[HSE06 on r²SCAN geometries] amorphous form of InGaZnO4, O atom (bonded to 1 In, 1 Ga and 1 Zn; 2.84 Å from the defect) at an O vacancy (charge 0; the missing O was bonded to 1 Ga and 2 Zn; nearest metals Zn at 1.6 Å, Ga at 1.7 Å, Zn at 1.8 Å, Zn at 2.7 Å and Zn at 3.3 Å) (remark: such values missed their lab check; a learned potential made the glass): ¹⁷O quadrupole coupling constant (C_Q) = 3.17 MHz